Simulation summary

a free-standing (110) film of 8 cation layers cut from polar orthorhombic (Pca21) HfO2, polar axis c, at +3% biaxial strain, bare by r2SCAN+rVV10 (remark: the same calculation in HSE06 missed its lab check; the k-mesh can miss a band edge) => ionisation energy (from the bulk band edge, mean of both faces) 6.23 eV
amorphous SiO2 with 4.1 OH per 100 Å² of surface, reaction [C8H10O2Si]H* + RuO4 → [C8H10O2Si]ORuO2(OH)* at a full inhibitor layer of trimethoxy(phenyl)silane (bound by SiPh(OMe)3 + H* → SiC8H11O2* + CH4O; 2.1 per nm²), less one molecule per cell,, 1.45 nm² cell by rev-vdW-DF2//r2SCAN+rVV10 (remark: not checked against measurements; a lower path may exist; one patch of a glass that a learned potential made; the reference layer relaxed to a lower form; the slab has a lower form) => transition-state energy (relative to the separated reactants) 0.58 eV, activation barrier (from the adsorbed state) 1.05 eV